Computed values

Na3Ba3SbAs2 [P-62m] by r2SCAN+rVV10 -> hull distance 1 meV/atom, energy of cohesion 3.19 eV/atom, density 4.44 g/cm³, spin-orbit-corrected formation energy per atom -1.077 eV/atom